Computed values

HfNbO8TiZr (I-4, tetragonal) (+3.6% biaxial strain in the (001) plane, other dimensions held) was studied in PBE (remark: doubtful), where its density of states within about 0.4 eV of the Fermi level equals 0.335 states/eV per atom, its spin polarisation near the Fermi level equals 32.35 % and its energy relative to the unstrained cell equals 41.40 meV/atom.
Within BLYP, Nb4Ni3P8 (P-4m2, tetragonal) is found to have a density of states within about 0.4 eV of the Fermi level of 0.422 states/eV per atom.
SiGeC4P8 (P-43m) was studied in PBE, where its density of states within about 0.4 eV of the Fermi level equals 0.646 states/eV per atom.
Within r²SCAN, C3NNb4 (P-6m2, hexagonal) is found to have a density of states within about 0.4 eV of the Fermi level of 0.615 states/eV per atom and an energy relative to the Fmm2 order of -0.560 meV/atom.
Within WC, Au9InSn2 (P2, monoclinic) (+3.6% biaxial strain in the (001) plane, other dimensions held) is found to have a density of states within about 0.4 eV of the Fermi level of 0.328 states/eV per atom.
CuRh2Se4 (Fd-3m, cubic) (-0.5% biaxial strain in the (110) plane) was studied in PBE (remark: doubtful: the average over energy may be far from the value at the Fermi level itself, and can even change the other way), where its density of states within about 0.4 eV of the Fermi level equals 0.442 states/eV per atom.
HfSi8Ti2Zr (Amm2, orthorhombic) (+1% biaxial strain in the (001) plane) was studied in SCAN, where its density of states within about 0.4 eV of the Fermi level equals 0.256 states/eV per atom.
MgMn4O8 (F-43m, cubic) was studied in SCAN, where its density of states within about 0.4 eV of the Fermi level equals 0.304 states/eV per atom, its spin polarisation near the Fermi level equals -94.48 % and its largest spin moment on one atom equals 2.331 μB.
CaMn2Pb2 (I4/mmm, tetragonal) (spins alternating (100) planes) was studied in LDA (VWN), where its density of states within about 0.4 eV of the Fermi level equals 0.702 states/eV per atom and its largest spin moment on one atom equals 3.557 μB.
Within r²SCAN, B3COs2 (Pmn21, orthorhombic) (at 8 GPa) is found to have a density of states within about 0.4 eV of the Fermi level of 0.342 states/eV per atom.
Within LDA, AgAl3Ni (P3m1, trigonal) is found to have a density of states within about 0.4 eV of the Fermi level of 0.220 states/eV per atom.
N3TaTiW (P-6, hexagonal) was studied in PBEsol, where its density of states within about 0.4 eV of the Fermi level equals 0.150 states/eV per atom.
Within r²SCAN, Ti3Mo3Al2C4 (P3m1) is found to have a density of states within about 0.4 eV of the Fermi level of 0.475 states/eV per atom.
Sn3CGe2 (Cm) was studied in PBEsol, where its density of states within about 0.4 eV of the Fermi level equals 0.179 states/eV per atom.
Ge5S4Se6 (P-3m1, trigonal) (+3.6% biaxial strain in the (0001) plane, other dimensions held) was studied in LDA, where its density of states within about 0.4 eV of the Fermi level equals 0.271 states/eV per atom, its energy relative to the unstrained cell equals 26.06 meV/atom and its mean in-plane stress, positive in tension equals 5.497 GPa.
Al3AsB2N6 (P3m1, trigonal) (at 6 GPa) was studied in r²SCAN+rVV10 (remark: doubtful), where its density of states within about 0.4 eV of the Fermi level equals 0.188 states/eV per atom.
FeMnNiPt (Pmm2, orthorhombic) (+1% biaxial strain in the (010) plane) was studied in PBE (remark: doubtful), where its density of states within about 0.4 eV of the Fermi level equals 0.947 states/eV per atom, its largest spin moment on one atom equals 3.504 μB, its energy relative to the unstrained cell equals 1.073 meV/atom and its mean in-plane stress, positive in tension equals 1.366 GPa.
Mo3S8Ta (Imm2, orthorhombic) (+1% uniaxial strain along [001]) was studied in GFN1-xTB (tight binding), where its density of states within about 0.4 eV of the Fermi level equals 0.296 states/eV per atom, its energy relative to the unstrained cell equals 0.766 meV/atom and its uniaxial stress, positive in tension equals 1.398 GPa.
Within rev-vdW-DF2, WZrSe4 (Pmn21) is found to have a density of states within about 0.4 eV of the Fermi level of 0.545 states/eV per atom.
Within PBEsol, NiPdRh4S8 (F-43m) (-2.4% biaxial strain in the (001) plane) is found to have a density of states within about 0.4 eV of the Fermi level of 0.592 states/eV per atom.
Within r²SCAN+D3(BJ), Mo3ReS4Se4 (Pm) is found to have a density of states within about 0.4 eV of the Fermi level of 0.230 states/eV per atom.
Fe7Ge4 (P-6m2) was studied in WC, where its density of states within about 0.4 eV of the Fermi level equals 0.872 states/eV per atom, its spin polarisation near the Fermi level equals -33.26 % and its largest spin moment on one atom equals 2.328 μB.
HfN4TaW2 (Pmm2, orthorhombic) (Pmm2 order with 44% unlike pairs) was studied in r²SCAN, where its density of states within about 0.4 eV of the Fermi level equals 0.267 states/eV per atom.
Within rev-vdW-DF2, Mo3ReS8 (Pmm2, orthorhombic) (+0.5% uniaxial strain along [001]) is found to have a density of states within about 0.4 eV of the Fermi level of 0.237 states/eV per atom.